In-Ga-O in the amorphous phase (In:Ga at. ratio 2:1), In atom (bonded to 6 O; to 5 O without the defect; 2.59 Å from the defect) at interstitial H (charge -1; as a hydroxyl; nearest metals Ga at 2.4 Å, In at 2.6 Å, Ga at 2.8 Å, In at 3.0 Å and In at 3.1 Å)
functional: LAK on r2SCAN geometries
remark: such values missed their lab check, which had only other elements; a learned potential made the glass; metals trap two of the electrons, and in HSE06 such forms are almost never as stable as charge +1; the sign means little, as η is near 1
¹¹⁵In quadrupole coupling C_Q (eQV_zz/h): 171 MHz

In-Zn-O in the amorphous phase (In:Zn at. ratio 5:1), In atom (bonded to 6 O; 2.67 Å from the defect) at interstitial H (charge +1; as a hydroxyl; nearest metals In at 2.6 Å, In at 2.7 Å, In at 2.8 Å, In at 2.9 Å and In at 3.1 Å)
functional: LAK on r2SCAN geometries
remark: such values missed their lab check, which had only other elements; a learned potential made the glass
¹¹⁵In quadrupole coupling C_Q (eQV_zz/h): -83 MHz

amorphous In-Zn oxide (In:Zn = 2:1), In atom (bonded to 6 O; 3.69 Å from the defect) at interstitial H (charge -1; as H on metal; nearest metals Zn at 1.9 Å, In at 2.0 Å, Zn at 2.1 Å, Zn at 2.8 Å and In at 3.3 Å)
functional: HSE06 on r2SCAN geometries
remark: such values missed their lab check, which had only other elements; a learned potential made the glass; usually not the lowest form at this charge
¹¹⁵In quadrupole coupling C_Q (eQV_zz/h): -167 MHz

In-Ga-O in the amorphous phase (In:Ga at. ratio 1:2), In atom (bonded to 5 O; 1.99 Å from the defect) at an O vacancy (charge +2; the missing O was bonded to 2 In and 2 Ga; nearest metals In at 2.0 Å, Ga at 2.3 Å, Ga at 2.4 Å, In at 2.5 Å and In at 3.5 Å)
functional: LAK on r2SCAN geometries
remark: such values missed their lab check, which had only other elements; a learned potential made the glass; the sign means little, as η is near 1
¹¹⁵In quadrupole coupling C_Q (eQV_zz/h): 230 MHz

amorphous In-Ga-Zn-O (In:Ga:Zn = 4:1:1), In atom (bonded to 5 O; to 6 O without the defect; 2.70 Å from the defect) at an O vacancy holding one H (charge -1; as H on metal; the missing O was bonded to 4 In; nearest metals In at 1.9 Å, In at 1.9 Å, In at 2.2 Å, In at 2.7 Å and In at 3.9 Å)
functional: DFT-r2SCAN
remark: such values missed their lab check, which had only other elements; a learned potential made the glass; it may ionize in a larger cell; metals trap two of the electrons, and in HSE06 such forms are almost never as stable as charge +1
¹¹⁵In quadrupole coupling C_Q (eQV_zz/h): -186 MHz
electric field gradient asymmetry parameter: 0.46

amorphous In-Ga oxide (In:Ga = 3:1), In atom (bonded to 5 O and 1 H; to 5 O without the defect; 1.96 Å from the defect) at an O vacancy holding two H (charge +2; as one H on metal and a hydroxyl; the missing O was bonded to 3 In and 1 Ga; nearest metals Ga at 2.0 Å, In at 2.1 Å, In at 2.2 Å, In at 2.4 Å and In at 3.6 Å)
functional: LAK on r2SCAN geometries
remark: such values missed their lab check, which had only other elements; a learned potential made the glass; the sign means little, as η is near 1
¹¹⁵In quadrupole coupling C_Q (eQV_zz/h): -242 MHz

amorphous In-Ga-Zn-O (In:Ga:Zn = 2:1:2), In atom (bonded to 6 O at 2.08 to 2.43 Å), defect-free, quenched sample 7
functional: HSE06 on r2SCAN geometries
remark: such values missed their lab check, which had only other elements; a learned potential made the glass
¹¹⁵In quadrupole coupling C_Q (eQV_zz/h): -239 MHz

amorphous In-Ga-Zn-O (In:Ga:Zn = 3:2:1), In atom (bonded to 5 O; to 4 O without the defect; 3.40 Å from the defect) at an O vacancy holding one H (charge +1; as H on metal; the missing O was bonded to 2 In, 1 Ga and 1 Zn; nearest metals Ga at 1.8 Å, Zn at 2.1 Å, In at 2.2 Å, In at 2.5 Å and In at 3.4 Å)
functional: DFT-r2SCAN
remark: such values missed their lab check, which had only other elements; a learned potential made the glass; the sign means little, as η is near 1
¹¹⁵In quadrupole coupling C_Q (eQV_zz/h): 317 MHz
electric field gradient asymmetry parameter: 0.93